Computed values

- Sc2InGaO6 [R3]: SevenNet-0 (machine-learned potential) shear modulus (Hill average) 66.55 GPa, Young's modulus (Hill average) 176.5 GPa, elastic constant C11 282.4 GPa, elastic constant C12 143.8 GPa, elastic constant C13 113.0 GPa, elastic constant C33 230.7 GPa
- zinc telluride [P6_422, No. 181]: DFT (LDA) shear modulus (Hill average) 31.62 GPa, Young's modulus (Hill average) 80.80 GPa, energy relative to the zinc blende structure 139.9 meV/atom, Poisson's ratio (Hill average) 0.278, longitudinal speed of sound in a polycrystal 3.978 km/s [experiment: ZnTe (F-43m): shear modulus 23.5 GPa, Young's modulus 60 GPa (polycrystal, 298 K), Poisson's ratio 0.31, longitudinal speed of sound 3.8 km/s (298 K)]
- Hf5ZrN6 [P2/m, No. 10]: PET-MAD-S 1.6 (machine-learned potential) shear modulus (Hill average) 130.7 GPa, Young's modulus (Hill average) 328.5 GPa, Poisson's ratio (Hill average) 0.257, longitudinal speed of sound in a polycrystal 5.629 km/s, transverse speed of sound in a polycrystal 3.219 km/s, elastic Debye temperature 468.8 K
- ordered In0.75Al0.25N [P3m1, No. 156]: SevenNet-l3i5+D3(BJ) (machine-learned potential) shear modulus (Hill average) 57.23 GPa, Young's modulus (Hill average) 151.4 GPa, elastic constant C11 224.1 GPa, elastic constant C12 111.6 GPa, elastic constant C13 89.55 GPa, elastic constant C33 253.7 GPa
- Sr3HfZr2O9 [P4/mmm, No. 123]: CHGNet 0.3.0 (machine-learned potential) shear modulus (Hill average) 68.34 GPa, Young's modulus (Hill average) 179.4 GPa, elastic constant C11 304.4 GPa, elastic constant C12 93.24 GPa, elastic constant C13 84.76 GPa, elastic constant C33 299.3 GPa
- Fe2CoNi [P2/m, No. 10]: SevenNet-l3i5 (machine-learned potential) shear modulus (Hill average) 74.06 GPa, Young's modulus (Hill average) 200.1 GPa, Poisson's ratio (Hill average) 0.351, longitudinal speed of sound in a polycrystal 6.184 km/s, transverse speed of sound in a polycrystal 2.965 km/s, elastic Debye temperature 442.3 K
- wurtzite mercuric sulfide, starting prototype: wurtzite: PET-OMat-S (machine-learned potential) shear modulus (Hill average) 16.01 GPa, Young's modulus (Hill average) 43.40 GPa, elastic constant C11 72.08 GPa, elastic constant C12 42.43 GPa, elastic constant C13 34.64 GPa, elastic constant C33 84.26 GPa
- gallium(III) arsenide [P6_3/mmc, No. 194]: PET-OMat-S (machine-learned potential) shear modulus (Hill average) 11.59 GPa, Young's modulus (Hill average) 33.04 GPa, energy relative to the wurtzite structure 328.2 meV/atom [experiment: GaAs (F-43m): Young's modulus 116 GPa; GaAs (phase not stated): shear modulus 46.6 GPa (isotropic average)]
- TiVCr2C2 [P4mm, No. 99]: SevenNet-0 (machine-learned potential) shear modulus (Hill average) 67.79 GPa, Young's modulus (Hill average) 189.3 GPa, elastic constant C11 424.2 GPa, elastic constant C12 305.4 GPa, elastic constant C13 224.7 GPa, elastic constant C33 398.6 GPa
- ordered Ta0.5Nb0.5MoP2 [Pmm2, No. 25]: PET-OMat-S (machine-learned potential) shear modulus (Hill average) 121.2 GPa, Young's modulus (Hill average) 301.3 GPa, Poisson's ratio (Hill average) 0.243, longitudinal speed of sound in a polycrystal 6.675 km/s, transverse speed of sound in a polycrystal 3.890 km/s, elastic Debye temperature 517.7 K
- ordered MoSe1.75Te0.25 [Pm, No. 6]: SevenNet-0+D3(BJ) (machine-learned potential) shear modulus (Hill average) 16.77 GPa, Young's modulus (Hill average) 45.87 GPa, Poisson's ratio (Hill average) 0.367
- YGaAl2N4 [Pm]: MACE-MPA-0 (machine-learned potential) shear modulus (Hill average) 55.70 GPa, Young's modulus (Hill average) 148.7 GPa, Poisson's ratio (Hill average) 0.335, longitudinal speed of sound in a polycrystal 7.146 km/s, transverse speed of sound in a polycrystal 3.560 km/s, elastic Debye temperature 509.9 K